Computed values

As substituting for O in infinite-layer SrCuO2 (P4/mmm) (1 in 16) was studied in r2SCAN meta-GGA, where its lattice constant a equals 3.992 Å, its lattice constant c equals 3.524 Å and its change in volume per atom equals 6.659 %.
Within r2SCAN meta-GGA, ZrRhAu (I4mm) is found to have a computed band gap of 0.00 eV.
Within r2SCAN+rVV10, the (100) surface of Co2PtNi3Al6 (P2/m) (6.1 Å film) is found to have a net magnetic moment of 0.18 μB/atom.
Substitutional As on the N site (site 2 of 3) in α-triphosphorus pentanitride (C2/c, no. 15) (1 in 20) was studied in DFT (PBEsol), where its computed widest gap near the Fermi level equals 3.014 eV and its computed gap between filled and empty levels equals 3.014 eV. In experiments on P3N5 (amorphous), the optical gap is 5.1 eV (film, approximate value).
A neutral Si-on-Mn antisite in LaYMn₄Si₄ (P4/mmm, no. 123) (30-atom cell) was studied in SCAN+rVV10, where its density of states within about 0.4 eV of the Fermi level equals 0.518 states/eV per atom, its spin polarisation near the Fermi level equals -28.18 %, its net spin moment of the cell equals 25.1 μB and its largest spin moment on one atom equals 3.110 μB.
a CaGa₂Al(001) slab (Pnma, no. 62) (16.7 Å film) was studied in HISS (remark: doubtful: it includes the strain energy of another functional's geometry), where its surface energy equals 0.95 J/m2.
Within DFT-LDA, Zn2SiO4 (I-42m) is found to have a hole mass (harmonic mean over directions) of 1.859 m_e.
Within HSE06 hybrid DFT, a HgZn₂Te₃(100) slab (I4̄m2, no. 119) (6.6 Å film) is found to have an ionization energy of 5.51 eV.
Within AM05, substitutional Mn on the Nb site in rhombohedral potassium niobium oxide (R3m, no. 160) (1 in 7) (remark: doubtful) is found to have a net spin moment of the cell of 3.919 μB.
a LaOH(112̄0) slab (R3̄m, no. 166) (10.0 Å film) was studied in r2SCAN meta-GGA, where its surface energy equals 0.90 J/m2.
Substitutional Ga on the Mg site in geikielite (magnesium metatitanate) (1 in 8) was studied in DD-r2SCANH, where its computed widest gap near the Fermi level equals 4.863 eV, its computed gap between filled and empty levels equals 0.670 eV, its net spin moment of the cell equals 1 μB and its largest spin moment on one atom equals 0.143 μB. Experimentally, undoped MgTiO3 (geikielite, R-3) has a band gap of 3.7 eV.
Substitutional Cd on the Ga site in Ca₅PdGa₂ (Fmmm, no. 69) (1 in 8) was studied in HSE06 hybrid DFT (remark: doubtful: it relaxed to a cell whose proportions differ from the given one's by over 8%), where its substitution energy equals 0.58 eV.